Computed values

crystal & system & theory & remark & thermochemical threshold energy at 0 K [eV] \\
\hline
gas-phase EI fragmentation AsO$_{2}$ + e⁻ → [AsO]⁺ + O + 2e⁻ & - & B2GP-PLYP-D3(BJ)//ωB97X-D3(BJ) & not checked against measurements & 11.83 \\
gas-phase dissociative electron attachment e⁻ + AcOMe → CH3OCO + CH3⁻ & parent molecule: methyl acetate & ωB97M-V//ωB97X-D3(BJ) & not checked against measurements & 4.02 \\
gas-phase negative ion formation via e⁻ + SO$_{2}$F$_{2}$ → SO$_{2}$F + F⁻ & - & B2GP-PLYP-D3(BJ)//ωB97X-D3(BJ) & not checked against measurements & 1.03 \\
gas-phase dissociative electron attachment e⁻ + SiBr(OMe)2 → SiBr(OMe) + OCH3⁻ & - & r2SCAN-D4//ωB97X-D3(BJ) & not checked against measurements & 1.55 \\
gas-phase ion-pair formation e⁻ + TaCl4(NEtMe) → TaCl4⁻ + NEtMe⁺ (rearranged) + e⁻ & - & r2SCAN-D4//ωB97X-D3(BJ) & not checked against measurements; a ground state's spin is unsure & 6.82 \\
gas-phase dissociative attachment of an electron to Pd(OAc)$_{2}$ (ionic fragment: rearranged Pd(OAc)⁻, neutral fragment: OAc) & - & r2SCAN-D4//ωB97X-D3(BJ) & not checked against measurements & 2.26 \\
gas-phase dissociative electron attachment e⁻ + InMe2(SiMe3) → InMe(SiMe3)⁻ + CH3 & - & B2GP-PLYP-D3(BJ)//ωB97X-D3(BJ) & not checked against measurements & 1.29 \\
SbF⁻ + H dissociation channel of electron attachment to an isolated SbHF molecule & - & PBE0-D3(BJ)//ωB97X-D3(BJ) & not checked against measurements & 1.22 \\
gas-phase dissociative electron attachment e⁻ + RhCp(CO)(PH3) → RhCp(CO)⁻ + PH3 & - & r2SCAN-D4//ωB97X-D3(BJ) & not checked against measurements & 0.49 \\
gas-phase dissociative electron attachment e⁻ + nBuSH → CH2CH2SH + C2H5⁻ & parent molecule: 1-butanethiol & r2SCAN-D4//ωB97X-D3(BJ) & not checked against measurements & 3.70 \\
gas-phase dissociative electron attachment e⁻ + MoOCl(NEt2) → MoCl(NEt2)⁻ + O & - & ωB97M-V//ωB97X-D3(BJ) & not checked against measurements; a ground state's spin is unsure & 5.38 \\
gas-phase ion-pair formation e⁻ + AlCl(NHtBu) → Al(NHtBu)⁺ + Cl⁻ + e⁻ & - & B2GP-PLYP-D3(BJ)//ωB97X-D3(BJ) & not checked against measurements & 7.60 \\
gas-phase dissociative electron attachment e⁻ + CoCp(CNMe) → Co(CNMe) + Cp⁻ & CNMe: methyl isocyanide & PBE0-D3(BJ)//ωB97X-D3(BJ) & not checked against measurements & 2.07 \\
the gas-phase ion-pair formation e⁻ + WOCl4(OMe2) → WOCl4⁻ + Me2O⁺ + e⁻ & - & r2SCAN-D4//ωB97X-D3(BJ) & not checked against measurements & 6.77 \\
the gas-phase dissociative ionization e⁻ + BCl3(AsH3) → BCl2(AsH3)⁺ + Cl + 2 e⁻ & - & B2GP-PLYP-D3(BJ)//ωB97X-D3(BJ) & not checked against measurements & 10.49 \\
gas-phase EI fragmentation SiCl$_{2}$Br$_{2}$ + e⁻ → [SiClBr$_{2}$]⁺ + Cl + 2e⁻ & - & r2SCAN-D4//ωB97X-D3(BJ) & not checked against measurements & 12.20 \\
the gas-phase dissociative ionization e⁻ + SiHFBrI → SiHBrI⁺ + F + 2 e⁻ & - & CCSD(T)//ωB97X-D3(BJ) & not checked against measurements & 13.91 \\
electron-impact production of I⁺ from gaseous InI with neutral In and 2 free electrons in the final state & - & B2GP-PLYP-D3(BJ)//ωB97X-D3(BJ) & not checked against measurements & 13.58 \\
gas-phase dissociative ionization e⁻ + RhCp(PMe3) → Rh(PMe3) + Cp⁺ + 2 e⁻ & - & r2SCAN-D4//ωB97X-D3(BJ) & not checked against measurements; a ground state's spin is unsure & 11.26 \\
gas-phase electron-impact dissociative ionization BeO + e⁻ → Be⁺ + O + 2e⁻ & - & CCSD(T)//ωB97X-D3(BJ) & not checked against measurements & 13.73 \\
the gas-phase dissociative ionization e⁻ + GeCl3(OMe) → GeCl2(OMe)⁺ + Cl + 2 e⁻ & - & PBE0-D3(BJ)//ωB97X-D3(BJ) & not checked against measurements & 11.87 \\
the gas-phase dissociative ionization e⁻ + Et2S → CH3CH2SCH2CH2⁺ (rearranged) + H + 2 e⁻ & parent molecule: diethyl sulfide & CCSD(T)//ωB97X-D3(BJ) & not checked against measurements & 10.39 \\
SiOCl⁻ + Cl dissociation channel of electron attachment to an isolated SiOCl$_{2}$ molecule & - & ωB97M-V//ωB97X-D3(BJ) & not checked against measurements & 1.12 \\
gas-phase negative ion formation via e⁻ + InCl$_{3}$(OH$_{2}$) → InCl$_{2}$(OH$_{2}$) + Cl⁻ & - & CCSD(T)//ωB97X-D3(BJ) & not checked against measurements & 0.34 \\
the gas-phase ion-pair formation e⁻ + GeEt2 → GeEt⁺ + C2H5⁻ + e⁻ & - & PBE0-D3(BJ)//ωB97X-D3(BJ) & not checked against measurements & 9.67 \\
gas-phase dissociative ionization e⁻ + GaMe3(OH2) → GaMe2(OH2) + CH3⁺ + 2 e⁻ & - & r2SCAN-D4//ωB97X-D3(BJ) & not checked against measurements & 13.21 \\
dissociative ionization of gaseous HfCl$_{3}$(OAc) to HfCl$_{3}$⁺ + OAc + 2e⁻ by electron impact & - & PBE0-D3(BJ)//ωB97X-D3(BJ) & not checked against measurements & 13.21 \\
gas-phase ion-pair formation e⁻ + Hnacnac → nacnac⁺ (rearranged) + H⁻ + e⁻ & parent molecule: N,N'-dimethyl-2,4-pentanediimine (enamine), nacnac: the neutral radical of the N,N'-dimethyl-2,4-pentanediiminato ligand & r2SCAN-D4//ωB97X-D3(BJ) & not checked against measurements & 7.61 \\
gas-phase EI fragmentation NCl$_{2}$Br + e⁻ → [NCl$_{2}$]⁺ + Br + 2e⁻ & - & B2GP-PLYP-D3(BJ)//ωB97X-D3(BJ) & not checked against measurements & 11.00 \\
dissociative ionization of gaseous PO$_{2}$Cl into PO$_{2}$ + Cl⁺ + 2 e⁻ by electron impact & - & ωB97M-V//ωB97X-D3(BJ) & not checked against measurements & 16.48 \\
gas-phase dissociative electron attachment e⁻ + Hf(NMe2)(OH)3 → Hf(NMe2)(OH)2⁻ + OH & - & PBE0-D3(BJ)//ωB97X-D3(BJ) & not checked against measurements & 5.13 \\
gas-phase dissociative ionization e⁻ + AlMe2I → AlMeI + CH3⁺ + 2 e⁻ & - & B2GP-PLYP-D3(BJ)//ωB97X-D3(BJ) & not checked against measurements & 13.17 \\